Q: What does r2SCAN meta-GGA give for tetragonal Zn$_4$P$_2$IBr (I-4)?
A: The conduction-band effective mass is 0.20 mₑ.

Task: estimate the MS-B86bl result for rhombohedral HfZrGeP (R3m).
Answer: electronic DOS in a window of about ±0.2 eV centered on the Fermi energy 0.753 states/eV per atom and average electron speed at the Fermi level 3.357 10⁵ m/s